| Crystal | Theory | Remark | Computed smallest direct gap [eV] | Median energy of the optical transitions [eV] |
|---|---|---|---|---|
| perovskite KYbF<sub>3</sub> | hybrid DFT (HSE06) | 4f levels left out | 8.508 | 19.03 |